Computed values

We ran SCAN on KAlHf2O6 (space group P4/mmm) (remark: doubtful: it includes the strain energy of another functional's geometry) and found that its ΔEf is -2.73 eV atom⁻¹.
We ran DFT (LDA) on WMo2VTe8 (space group Pmm2) and found that its ΔEf is -0.26 eV atom⁻¹.
In the lab, ZrO2 (phase not stated) shows a formation enthalpy of -1100 kJ/mol (298 K). When t-ZrO2 is calculated with r2SCAN+rVV10, the ΔEf is -3.79 eV atom⁻¹.
When Ge3Si2C3 (space group Amm2) is calculated with DFT-PBE, the ΔEf is 0.66 eV atom⁻¹.
When TiCoCu2Al2 (space group Amm2) is calculated with DFT-PBEsol (remark: doubtful: it includes the strain energy of another functional's geometry), the ΔEf is -0.27 eV atom⁻¹.
We ran DFT-PBE on BaTiIr6Si4 (space group P6/mmm) (remark: doubtful: it includes the strain energy of another functional's geometry) and found that its ΔEf is -0.42 eV atom⁻¹.
We ran DFT-PBE on Nb3VC3Si (space group P3m1) and found that its ΔEf is -0.57 eV atom⁻¹.
We ran DFT-PBEsol on Sn2SiGe3 (space group P3m1) and found that its ΔEf is 0.10 eV atom⁻¹.